At the BEEF-vdW level, intermetallic Mg₂HfPd₉ (space group P4/mmm, tetragonal) shows a D(E) averaged from about 0.4 eV below to about 0.4 eV above EF of 0.771 states/eV per atom. According to rMS-RPBEl, Fe13Ge3 (space group Pm-3m) has a D(E) averaged from about 0.4 eV below to about 0.4 eV above EF of 0.778 states/eV per atom, a spin polarization near the Fermi level of -34.41 % and a maximum spin magnetic moment on a single atom of 2.634 μB. At the r2SCAN level, the intermetallic Mg₆MnGa₂(10-10) surface (space group P-62m, hexagonal) (d_slab = 13.9 Å) (remark: not the ground state) shows a net magnetization of 0.43 Bohr magnetons per atom. At the r2SCAN+D3(BJ) level, an isolated sheet of AsP₃ (space group Cm, monoclinic) (2 monolayers) (remark: doubtful) shows an E_vac − E_VBM of 5.92 eV. At the HSE06 level, a neutral Zn antisite on the Cu site (Zn_Cu) (site 2 of 3) in Ca₂Cu₄ZnGe₃ (calcium copper zinc germanide) (space group P-4m2, tetragonal) (30-atom host supercell) shows a D(E) averaged from about 0.4 eV below to about 0.4 eV above EF of 0.322 states/eV per atom. According to HLE17, the AuAsO₃(100) surface (space group C2/m, monoclinic) (d_slab = 7.3 Å) has an E_vac − E_CBM of 7.20 eV. According to BLYP, a neutral Al-on-Ru antisite in TiRuNiAl (space group F-43m) (32-atom cell, from the pure elements) (remark: doubtful: it includes the strain energy of another functional's geometry) has an energy of formation of 1.58 eV. According to HSE06+D3(BJ), F at the O position (F_O) in molybdenum oxytetrachloride (space group I4, tetragonal) (1 out of 4) (remark: doubtful: the run may have ended in a false, metastable or unconverged electronic or spin state) has a calculated largest energy gap near the Fermi level of 1.483 eV.